First-principles data

Compound, Symmetry, Case, Functional, Remark, Result
Te4As3PCl4, #156, -, PBEsol+D3, -, formation energy referenced to the P3m1 phases of TeAsCl and TePCl 1.637 meV per atom
K3NbO4, #139, -, DFT (r2SCAN), -, formation energy per atom -1.97 eV per atom
distrontium germanide, #225, -, hybrid DFT (HSE06), -, calculated minimum direct band gap 0.781 eV; harmonic mean of the directional hole effective masses 0.566 m0
Al4AuCu, #97, same cell size and shape as Mg4AuCu, DFT (r2SCAN), -, lowest optical-branch frequency at the BZ center (negative for an imaginary mode) 56.75 1/cm
Ru4Zn3NiP4, P-43m, -, PBEsol+DMFT, -, max. long-lived d moment (PM state) 0.100 μ_B; largest equal-time local magnetic moment of any d shell 1.458 μ_B; quasiparticle mass enhancement 1.160
ordered Ga0.5Al0.5BSb2, #25, under biaxial strain of +2% in the (001) plane, DFT (r2SCAN), -, strain-induced change in total energy 7.386 meV per atom; average in-plane stress (tensile positive) 2.461 GPa
Lu2O2Te, #164, -, DFT (r2SCAN), -, formation energy per atom -3.09 eV per atom
MgZn2Sb2, #164, -, MS2, doubtful: it includes the strain energy of another functional's geometry, formation energy per atom -0.10 eV per atom
LiScSeTe, #156, -, DFT (r2SCAN), -, conduction-band effective mass 1.06 m0
Pt7Ag, #225, -, TM, -, formation energy per atom -0.01 eV per atom
Y2CuZnBi2O2, #115, -, DFT (LDA), -, lowest optical-branch frequency at the BZ center (negative for an imaginary mode) 52.53 1/cm
LiAl2NbO6, R3, -, DFT (r2SCAN), -, harmonic mean of the directional hole effective masses 2.297 m0; GH 90.12 GPa; Hill-averaged Young's modulus 230.5 GPa; stiffness matrix element C11 336.5 GPa; stiffness matrix element C12 150.6 GPa